DFT results

A two-dimensional crystal of Pb₂Bi₂S₅ (parallel bilayer, S-on-Bi stacking) was studied in HSE06 (remark: doubtful: the run may have ended in a false, metastable or unconverged electronic or spin state), where its ionisation energy equals 6.49 eV.
AlGaN2 (P3m1) (3 + 3 superlattice) was studied in PET-MAD-S 1.6 (machine-learned potential), where its V/N equals 10.9 Å^3/atom.
LaIrPdSb₂ (P4/nmm) was studied in optB88-vdW, where its density of states N(E) averaged over approximately EF ± 0.4 eV equals 0.443 states/eV per atom.
Within r²SCAN, V2CoIrNi2Si6 (Pm) (1 + 1 superlattice) is found to have an E_form of -0.45 eV per atom.
NiPtAl₄ (P4/mmm) (1:1 superlattice) was studied in MACE-MPA-0 (machine-learned potential), where its E_form equals -0.67 eV per atom.
SrCaO₂ (P3̄m1) (3:3 superlattice) was studied in r²SCAN, where its bulk modulus K equals 104 GPa.
Within PBEsol, Pt2Mo-type VNi₂ (Immm) is found to have a Debye temperature from elastic wave velocities of 512.2 K.
CrFeCoRu (I4̄m2) (1:1 superlattice) was studied in MACE-MPA-0 (machine-learned potential), where its G_VRH equals 111.7 GPa, its aggregate Young's modulus Y (VRH) equals 283.5 GPa, its stiffness matrix element C11 equals 301.3 GPa, its stiffness matrix element C12 equals 188.6 GPa, its stiffness matrix element C13 equals 144.2 GPa and its stiffness matrix element C33 equals 286.9 GPa.
TiRhCu₄ (F4̄3m) was studied in WC (remark: doubtful: the average over energy may be far from the value at the Fermi level itself, and can even change the other way), where its density of states N(E) averaged over approximately EF ± 0.4 eV equals 0.632 states/eV per atom.
Within PBEsol, HfZrNi2Au2Al2 (P-3m1) (2 + 2 superlattice) is found to have an E_form of -0.63 eV per atom.
TiTaCu (P4/nmm) was studied in r²SCAN, where its E_form equals -0.07 eV per atom.
Within r²SCAN, Y₃PSbAs (Pmmn) (2:2 superlattice) is found to have a density ρ of 5.300 g/cm3, an avg. NN distance rNN of 2.888 angstrom, a cell length a of 4.167 angstrom, a lattice parameter b of 17.73 angstrom, a unit-cell edge length c of 8.386 angstrom and a mean bond length at the Sb site for 6-fold coordination of 3.037 angstrom.
YAgSi (P6₃/mmc) was studied in HSE06, where its E_form equals -0.61 eV per atom.
Within MS-B86bl, Ta4W2TiAl (P4/mmm) (1 + 1 superlattice) is found to have a density of states N(E) averaged over approximately EF ± 0.4 eV of 0.876 states/eV per atom.
Within PET-OMat-S (machine-learned potential), BaSrMg₆Ag₄ (Pmma) (2:2 superlattice) is found to have a V/N of 25.4 Å^3/atom.
Within SCAN, Ca₂Mg₄Se₃S₃ (P2/c) (2:2 superlattice) (remark: doubtful) is found to have an electron effective mass of 0.47 m₀.
Mg₂SnGeO₆ (C2/m) (1:1 superlattice) was studied in r²SCAN, where its onset of the high-absorption region (α ≥ 10/μm) equals 4.743 eV, its reflectance (589 nm) equals 10.42 %, its refractive index at 589 nm equals 1.954, its absorption index k at 589 nm equals 0.000, its refractive index at 193 nm equals 2.187 and its absorption index k at 193 nm equals 0.417.
Within WC, strontium monoxide (P6₃/mmc) is found to have a bulk modulus K of 95 GPa. Experimentally, SrO (rock salt, Fm-3m) has a bulk modulus of 91.21 GPa (single crystal, 298 K, adiabatic, ultrasonic pulse).
Sc₄Hf₂TlIn (P4/mmm) (1:1 superlattice) was studied in PBEsol, where its V/N equals 22.1 Å^3/atom.
SrCaPt4Sb4 (P4/nmm) (2 + 2 superlattice) was studied in MS-PBEl (remark: doubtful: it includes the strain energy of another functional's geometry), where its E_form equals -0.79 eV per atom.
Zr4FeCo (I422) was studied in LDA (remark: doubtful: it includes the strain energy of another functional's geometry), where its E_form equals -0.22 eV per atom.
Within PBEsol, ZnCdC2N4 (R-3m) (1 + 1 superlattice) is found to have a total (electronic + ionic) dielectric constant of 15.8.
NaLiPbGeBr3Cl3 (R3) (1 + 1 superlattice) was studied in HSE06, where its density ρ equals 3.651 g/cm3, its avg. NN distance rNN equals 2.589 angstrom, its cell length a equals 7.279 angstrom, its unit-cell edge length c equals 19.50 angstrom, its mean bond length at the Cl site for 4-fold coordination equals 2.819 angstrom and its mean bond length at the Br site for 4-fold coordination equals 2.952 angstrom.
Within HSE12, MgPtAl (P6₃/mmc) is found to have a density of states N(E) averaged over approximately EF ± 0.4 eV of 0.240 states/eV per atom.